{"compound": "ZnCd2MgS2O2", "space_group": "Amm2", "method": "MACE-MPA-0 (machine-learned potential)", "transverse speed of sound in a polycrystal [km/s]": 2.164, "elastic Debye temperature [K]": 269.0}